Simulation summary

At the DFT (PBEsol) level, Hf2ZrVSi4 (Pmm2) shows a cell volume per atom of 16 A^3/atom.